Computed values

1. Y2GaAlN4 (C2/m): PET-OMat-S+D3(BJ) (machine-learned potential) shear modulus (Hill average) 75.45 GPa, Young's modulus (Hill average) 198.8 GPa, Poisson's ratio (Hill average) 0.318, longitudinal speed of sound in a polycrystal 6.905 km/s, transverse speed of sound in a polycrystal 3.569 km/s, elastic Debye temperature 525.7 K
2. tetragonal SrAgTeF (P4/nmm): SevenNet-l3i5 (machine-learned potential) shear modulus (Hill average) 17.30 GPa, Young's modulus (Hill average) 45.93 GPa, elastic constant C11 77.79 GPa, elastic constant C12 29.09 GPa, elastic constant C13 33.55 GPa, elastic constant C33 55.30 GPa
3. Sb2InSn (P4/mmm): DFT-PBEsol shear modulus (Hill average) 23.76 GPa, Young's modulus (Hill average) 62.83 GPa, elastic constant C11 92.38 GPa, elastic constant C12 64.01 GPa, elastic constant C13 19.14 GPa, elastic constant C33 141.2 GPa
4. rhombohedral Ni5Cu3 (R-3m): EAM (force field) shear modulus (Hill average) 79.01 GPa, Young's modulus (Hill average) 203.6 GPa, elastic constant C11 289.9 GPa, elastic constant C12 107.7 GPa, elastic constant C13 84.89 GPa, elastic constant C33 307.8 GPa
5. Ti3FeAl4 (P4/mmm): MACE-MPA-0 (machine-learned potential) shear modulus (Hill average) 71.83 GPa, Young's modulus (Hill average) 182.3 GPa, elastic constant C11 218.9 GPa, elastic constant C12 77.77 GPa, elastic constant C13 110.7 GPa, elastic constant C33 154.2 GPa
6. trigonal Ta3Mn8Mg (P3m1): MACE-MPA-0 (machine-learned potential) shear modulus (Hill average) 60.21 GPa, Young's modulus (Hill average) 163.3 GPa, elastic constant C11 276.6 GPa, elastic constant C12 156.6 GPa, elastic constant C13 139.0 GPa, elastic constant C33 281.1 GPa
7. trigonal MoCoGaC (P-3m1): PET-OMat-S (machine-learned potential) shear modulus (Hill average) 80.08 GPa, Young's modulus (Hill average) 208.6 GPa, elastic constant C11 268.9 GPa, elastic constant C12 96.35 GPa, elastic constant C13 150.1 GPa, elastic constant C33 264.4 GPa
8. TlMgBiI6 (P312): DFT-r2SCAN shear modulus (Hill average) 5.82 GPa, Young's modulus (Hill average) 15.41 GPa, elastic constant C11 28.42 GPa, elastic constant C12 14.46 GPa, elastic constant C13 10.20 GPa